DFT results

Calculations on the gas-phase ligand exchange Rh(cod)Cp + AlCl3 → Rh(cod)Cl + AlCpCl2 (cod: 1,5-cyclooctadiene) with r²SCAN-D4//ωB97X-D3(BJ) (remark: not checked against measurements) yield an enthalpy of reaction at 298 K of 124.5 kJ mol⁻¹.
Calculations on Ti(OiPr)4 adsorbed on Ru(0001), with a full layer of H in fcc hollows (associative (non-dissociative) adsorption at 0.63 nm⁻²) with vdW-DF2 (remark: not checked against measurements) yield an adsorption energy E_ads (negative = exothermic) of -0.95 eV.
With HSE06 on r²SCAN geometries, we obtain for an O atom (bonded to 2 In and 1 Ga at 1.83 to 2.20 Å) in amorphous InGaZnO4 generated with a cooling rate of 3 K/ps (pristine structure from quench run 1) (remark: such values missed their lab check; a learned potential made the glass) a ¹⁷O quadrupolar coupling constant C_Q of -5.29 MHz.
Calculations on an F atom (in F5W; bonded to W; one of 5 alike) of reacted WF6 (split into F5W (on O) and F (on Si)) on dried amorphous SiO2, with strained, exposed Si and 1.4 free OH per nm² (coverage 0.69 per nm²) with r²SCAN ΔSCF on r²SCAN+rVV10 geometries (remark: not checked against measurements; one small patch, and a learned potential made the glass; the surface is metastable, as it has a lower form; other products may be lower) yield a F 1s binding-energy shift excluding final-state relaxation, relative to F bound to W in gaseous WF6 of -0.47 eV.
With r²SCAN-D4//ωB97X-D3(BJ), we obtain for dissociative ionization of gas-phase CFCl2I by electron impact to give CCl2I⁺ + F + 2e⁻ a thermodynamic threshold energy at 0 K of 12.07 eV.
Calculations on the reaction O-H* + Hf(MeCp)2Me(OMe) → O-Hf(MeCp)2Me* + MeOH (Hf(MeCp)2Me(OMe) = methoxo(methyl)bis(methylcyclopentadienyl)hafnium) on a-HfO2 with an OH site density of 6.7 sites/nm² (cell footprint 1.19 nm²) with HSE06-D3(BJ)//r²SCAN+rVV10 (remark: r2SCAN+rVV10 missed its lab check on barriers; a lower path may exist; one patch of a glass that a learned potential made) yield an activation barrier from the adsorbed state of 1.01 eV and an ETS relative to the separated reactants of -0.85 eV.
With PBE0-D3(BJ), we obtain for the gas-phase reaction SiCl(CH3)3 → SiCl(CH3)2 + CH3 (remark: not checked against measurements) a reaction enthalpy at 298 K of 375.2 kJ mol⁻¹ and an entropy change of the reaction at 298 K and 1 bar of 173 J/(mol K).
With PBE0-D3(BJ)/SMD//B3LYP-D4, we obtain for hydrolysis of the Ge–Si bond in the SiGe cluster model GeH(GeH3)2-SiH3 by H2O in aqueous solution (extra explicit H2O: 3, medium: pure water, mechanism: direct with no adduct) (remark: this method missed its lab check) a ΔG of the reactant complex vs. separated reactants (25 °C) of 19.3 kJ mol⁻¹, a Gibbs free energy of the first transition state (Ge-O bond formation and Ge-Si bond cleavage) relative to the separated reactants at 25 °C of 203.6 kJ mol⁻¹, a Gibbs free energy change from the separated reactants to the bond-cleaved intermediate bearing a new group on the central atom at 25 °C of 180.4 kJ mol⁻¹ and a G_rel of the product complex (25 °C, reference: infinitely separated reactants) of 42.7 kJ mol⁻¹.